r2SCAN gives the Ca<sub>6</sub>O<sub>8</sub>Sn (210) surface (Fm-3m) a γ<sub>surf</sub> of 1.29 J/m².

r2SCAN predicts that the MoN<sub>2</sub>Zr (110) surface (Pnma) has a workfunction of 3.57 eV.

r2SCAN predicts that CrNa<sub>2</sub>O<sub>4</sub> (Cmcm) has an E<sub>f</sub> of -2.06 eV per atom. In the lab, it shows a formation enthalpy of -317.6 kcal/mol (298 K).

r2SCAN predicts that orthorhombic BMn<sub>2</sub> (Fddd) has an E<sub>f</sub> of -0.28 eV per atom. Experiment gives BMn2 (tetragonal, I4/mcm) a formation enthalpy of -91.6 kJ/mol (298 K).

r2SCAN gives LiO<sub>2</sub>Sc (I4<sub>1</sub>/amd) a self-trapped hole level depth of 1.51 eV and a self-trapping energy E<sub>ST</sub> of a hole of 0.428 eV.

r2SCAN predicts that HgNa<sub>2</sub>S<sub>4</sub>Sn (I-4) has a calculated minimum direct energy gap of 2.02 eV.

HSEsol gives Br<sub>24</sub>Cl<sub>12</sub>Cs<sub>12</sub>Pb<sub>11</sub>Sn (C2/m) an E<sub>f</sub> of -1.46 eV per atom.

r2SCAN gives Ce<sub>2</sub>FeO<sub>5</sub> (Pnma) a shear modulus of elasticity of 55 GPa and a Young's modulus E of 147 GPa.

r2SCAN gives the La<sub>3</sub>NZn (120) surface (Pnma) a workfunction of 2.45 eV.

r2SCAN+rVV10 gives Li3Y5S8 (R-3m) an E<sub>f</sub> of -2.19 eV per atom.

HSE06 gives BGa<sub>3</sub>N<sub>4</sub> (Cm) a calculated minimum direct energy gap of 3.67 eV.

HSE06 gives LiNi<sub>2</sub>O<sub>4</sub> (Imma) an E<sub>f</sub> of -1.24 eV per atom.

r2SCAN+rVV10 gives AsLaPt<sub>3</sub> (P4/nmm) a net magnetization of 0.00 μB per atom.

r2SCAN+rVV10 predicts that Zr3InS (Cmcm) has an E<sub>f</sub> of -0.98 eV per atom.

r2SCAN predicts that Ga<sub>2</sub>OSc<sub>4</sub> (I4/mmm) has an elongation of the crystal's equilibrium form of 1, a flatness of the Wulff polyhedron of 1.28, a Wulff area ratio A<sub>hkl</sub>/A<sub>total</sub> for the dominant form of 30 %, a weighted surface energy γ̄ (Wulff shape) of 1.262 J/m², an energy of formation for a particle 5 nanometres in size of -1.158 eV per atom and a Wulff crystal sphericity of 0.93.

r2SCAN+rVV10 predicts that In<sub>2</sub>S<sub>3</sub>SeZn (P1) has a net magnetization of 0.00 μB per atom.